Crystal; System; Functional; Energy of mixing from WMoTe4 and WMoS4 as such sheets [meV/atom]
WMoTe3S; atomically thin sheet; GGA-PBE; 28.55